At the r2SCAN level, hydrogen diffusion along the (202̄1)[12̄10] symmetric tilt grain boundary in hexagonal close-packed ruthenium (remark: this method missed its lab check) shows a diffusion barrier of interstitial H along [12̄10] of 0.10 eV and a diffusion barrier of interstitial H along [101̄4̄] of 0.87 eV.

According to RPBE, H migration along the Σ5 (210)[001] symmetric tilt grain boundary in fcc Cu (remark: the same calculation in r2SCAN missed its lab check) has a diffusion barrier of interstitial H along [001] of 0.15 eV and a diffusion barrier of interstitial H along [12̄0] of 0.29 eV.